Computed values

formula; symmetry; system; method; surface energy per unit area [J/m²]
TiV3; #63; (110) face, 9.9 Å thick film; r²SCAN; 2.35